First-principles data

compound  space group  case  method  remark  result
zinc blende AlN with Cr on 50% of the cation sites  -  stress-free, one quasi-random Al24Cr24N48 cell  HSE06 on r2SCAN+rVV10 geometries  not checked against measurements; an electronic state is unsure  highest filled level relative to the wurtzite phase's (aligned at the anions) 0.31 eV; lowest empty level relative to the wurtzite phase's (aligned at the anions) 0.05 eV
single Co adatom on Co(0001) at +3% biaxial strain  -  -  RPBE  -  distance to the nearest Co atom (at its lowest site) 2.28 Å; height above the clean surface's outermost atom (at its lowest site) 1.69 Å; Bader charge (at its lowest site) 0.03 e; magnitude of its Hirshfeld spin moment (at its lowest site) 2.16 μB; energy in the hcp hollow less that in the fcc hollow -0.108 eV
non-crystalline In2O3  -  O atom (bonded to 4 In; 3.88 Å from the defect) (the lower in coupling of 2 such) at interstitial H (charge -1; as a hydroxyl; nearest metals In at 2.6 Å, In at 2.7 Å, In at 2.8 Å, In at 2.9 Å and In at 3.0 Å)  r2SCAN  such values missed their lab check; a learned potential made the glass; metals trap two of the electrons, and in HSE06 such forms are almost never as stable as charge +1; includes a lasting rearrangement of the glass  quadrupole coupling C_Q of ¹⁷O -3.19 MHz; field-gradient asymmetry η 0.26
gas-phase reaction Si(OCH3)3(CH2CH2CH3) + Si(OH)3(Si(OH)3) → Si(OCH3)2(Si(OH)3)(CH2CH2CH3) + Si(OH)3(OCH3)  -  second reactant: a molecular model of an oxygen vacancy, which is an Si-Si bond; surface modeled: silica  transition-state theory with Eckart tunneling on ωB97M-V//ωB97X-D3(BJ)  not checked against measurements  log10 of the reaction probability per collision (100 °C, high-pressure limit) -26.0; log10 of the reaction probability per collision (200 °C, high-pressure limit) -22.5; log10 of the reaction probability per collision (300 °C, high-pressure limit) -20.2; log10 of the reaction probability per collision (400 °C, high-pressure limit) -18.5
germanium  Fd-3m, cubic  ordered alloy with tin at a site fraction x = 1/8 on the germanium sublattice, charge-neutral Ge7Sn cell with P-43m symmetry, under [111] uniaxial tensile stress, remaining stresses zero  r2SCAN  -  transverse strain (perpendicular to the load and to [1-10], at 1% tensile strain) -0.2 %; transverse strain (perpendicular to the load and to [1-10], at 2.5% tensile strain) -0.4 %; transverse strain (perpendicular to the load and to [1-10], at 5% tensile strain) -0.7 %; transverse strain (perpendicular to the load and to [1-10], at 7.5% tensile strain) -0.9 %; transverse strain (perpendicular to the load and to [1-10], at 10% tensile strain) -1.1 %; transverse strain (perpendicular to the load and to [1-10], at 12.5% tensile strain) -1.3 %
amorphous InGaZnO4 with 6.9 OH/nm²  -  reaction O-SiH3* + H2O → O-SiH2(OH)* + H2 (co-reactant's ligand exchange; following O-H* + SiH3(NiPr2) → O-SiH3* + HNiPr2; the grafted Si is bonded to one O of the surface), 1.16 nm² supercell  rev-vdW-DF2//r2SCAN+rVV10  r2SCAN+rVV10 missed its lab check on barriers; a higher saddle may lie on the way; one patch of a glass that a learned potential made; the barrier may be largely the molecule's release from another site  activation barrier (from the adsorbed state) 1.35 eV; transition-state energy (relative to the separated reactants) 0.44 eV; reverse barrier (from the adsorbed products) 1.56 eV
the gas-phase dissociative ionization e⁻ + tBuCHO → (CH3)3CCO + H⁺ + 2 e⁻  -  parent molecule: 2,2-dimethylpropanal  B2GP-PLYP-D3(BJ)//ωB97X-D3(BJ)  this method's mean absolute error is over its lab check's limit  thermochemical threshold energy at 0 K 17.25 eV
beta-Si3N4  P63/m  Os on Si's site, net spin 2 μB at charge -4 and 1 μB at charge -5, in a metastable form at charge -4  HSE06  one charge is never the lowest (negative U); an unsure charge correction  mass-weighted displacement ΔQ between the charge states (-4/-5) 1.54 amu^½ Å; largest displacement of an atom between the charge states (-4/-5) 0.09 Å
(101) face of alpha-cristobalite SiO2 carrying 4.9 hydroxyls per square nanometre as single silanols  -  C atom (in C4H13MoN2; bonded to 3 H and N; 1.8 Å above the adsorbate-free surface's top heavy atom; one of 2 alike) of the adsorbed product of the step O-Mo(NMe2)3* → O-MoH(NMe2)2* + MeN=CH2 (earlier: Mo(NMe2)4 binds at O-H and loses NMe2 as HNMe2), coverage 0.61 × 10¹⁴ cm⁻²  PBEsol ΔSCF on r2SCAN+rVV10 geometries  not checked against measurements; not fully relaxed in its magnetic state; the product may have lower forms  core-level C 1s binding-energy shift (relative to C bonded to 3 H and N in gaseous Mo(NMe2)4) 0.23 eV
wurtzite-structure ZnO with 66.7% of its cation sites occupied by Mg  -  uniform switching path through layered-hexagonal, (0001) film, ε_biax = +1%, one quasirandom Mg32Zn16O48 cell  r2SCAN  not checked against measurements  switching barrier 88.8 meV per formula unit; energy of the reversed state relative to the start, with the dopants left in place -0.2 meV per formula unit
amorphous In-Ga-Zn-O (In:Ga:Zn = 1:1:4)  -  O atom (bonded to 1 Ga and 3 Zn; 2.91 Å from the defect) at an O vacancy holding one H (charge -1; as H on metal; the missing O was bonded to 1 Ga and 2 Zn; nearest metals Ga at 1.9 Å, Zn at 2.0 Å, Zn at 2.5 Å, Zn at 3.5 Å and Zn at 3.6 Å)  r2SCAN  such values missed their lab check; a learned potential made the glass; metals trap two of the electrons, and in HSE06 such forms are almost never as stable as charge +1; includes a lasting rearrangement of the glass  quadrupole coupling C_Q of ¹⁷O 2.93 MHz; field-gradient asymmetry η 0.21
a Ga dangling bond (backed by two As and one O) near the interface of Al2O3 on Ga-terminated GaAs(001)  -  0.5 Å into the GaAs from interface 2, the lower cation-terminated (001) face of GaAs against Al2O3, total charge 0, reaction: Ga-H → bare Ga + H in a nearby bond  r2SCAN + transition-state theory with a kT/h prefactor  one path at one site in one model; not checked against measurements  log10 of the zero-point-corrected forward rate per second (at 125 °C) -18.2; log10 of the zero-point-corrected forward rate per second (at 400 °C) -5.2; log10 of the zero-point-corrected reverse rate per second (at 125 °C) 10.3; log10 of the zero-point-corrected reverse rate per second (at 400 °C) 11.6